Computed values

With r2SCAN, we obtain for Zr3Al2O in P4132 a unscreened plasma energy of free electrons of 1.73 eV, a lowest plasmon of 16.45 eV, a sunlight absorbed by an opaque piece of 45 %, a daylight through a 10 nm film of 23 % and a mean interband ε2 from 800 to 2500 nm of 36.

Calculations on Y7FeI12 in R-3 with r²SCAN+rVV10 yield an electrons per atom (filled shells, Y 4d) of 2.0, an electrons per atom (filled shells, Fe 3d) of 6.9, a band centre from the valence band top (filled shells, Fe 3d) of -1.39 eV, an electrons per atom (filled shells, I 5p) of 5.3 and a band centre from the valence band top (filled shells, I 5p) of -4.38 eV.

With r2SCAN, we obtain for In7Ga5 in Pmm2 a unscreened plasma energy of free electrons of 8.86 eV, a least unscreened plasma energy over polarisations of 7.99 eV, a lowest plasmon of 11.86 eV, a plasmonic quality −ε1/ε2 at 633 nm of 2.7, a sunlight absorbed by an opaque piece of 9 % and a daylight through a 10 nm film of 12 %.

With r2SCAN, we obtain for Y2MgFe2 in P4/mbm, tetragonal a colour CIELAB (L*) of 78, a colour CIELAB (a*) of 2, a colour CIELAB (b*) of 0.00 and a colour CIELAB (C*) of 2.

With r2SCAN, we obtain for Hf6C2N3 in P-31m, trigonal a calculated band gap with spin-orbit coupling of 0.00 eV.

With r2SCAN, we obtain for Au2GaBi2 in C2/m an interband ε2 (0.5 eV) of 115, an interband ε2 (0.75 eV) of 73, an interband ε2 (1 eV) of 64, an interband ε2 (1.25 eV) of 51, an interband ε2 (1.5 eV) of 41 and an interband ε2 (2 eV) of 27.

With r2SCAN, we obtain for Sr3Au4 in Immm a permittivity at 633 nm (ε1) of -1.5 and a permittivity at 633 nm (ε2) of 13.

Calculations on Nb5Rh in Cmmm with r2SCAN yield an interband ε2 (3 eV) of 16 and an interband ε2 (5 eV) of 16.